We ran r²SCAN+rVV10 on FeSI (space group I212121) and found that its mass density is 4.03 g/cm³, its ΔE vs. competing phases is 130 meV/atom and its atomisation energy per atom is 3.48 eV atom⁻¹.
When Li7Zn10Al3 (space group R3) is calculated with DFT-r2SCAN, the ΔEf is -0.12 eV atom⁻¹.
When Rb4CuO2Br2 (space group Ibam) is calculated with r²SCAN+rVV10, the magnetic moment is 0.00 μ_B/atom.
We ran DFT-r2SCAN on PtAu7In2 (space group C2/m) (no spin) and found that its G is 23 GPa and its elastic modulus (E) is 65 GPa.
When CsSrBrCl2 (space group Pnma) is calculated with DFT-PBE, the magnetic moment is 0.00 μ_B/atom.
When KRhSnBr6 (space group P1) is calculated with vdW-DF-cx, the mass density is 4.71 g/cm³.
When Sr3Os2O9 (space group R-3m) is calculated with DFT-PBE, the volume per atom is 12.9 Å3/atom.
We ran DFT-r2SCAN on YZr3C3N (space group P4/mmm) and found that its magnetic moment is 0.00 μ_B/atom.
We ran DFT-r2SCAN on LaAu2GaGe (space group I4mm) and found that its G is 38 GPa and its elastic modulus (E) is 101 GPa.
We ran DD-r²SCANH with spin-orbit coupling on YbBrF (space group P4/nmm) and found that its calculated electronic band gap is 3.56 eV.
When Cs2KAuF6 (space group I4/mmm) is calculated with DFT-HSE06, the calculated minimum vertical gap between the valence and conduction bands is 3.13 eV.
We ran DFT-r2SCAN on Pt(BF4)F (space group P4/n) and found that its maximum magnetic moment on an individual atom is 1.21 μ_B, its volume magnetization μ0M is 0.00 T and its ferromagnetic stabilization energy relative to the lowest competing magnetic order is -93 meV per magnetic atom.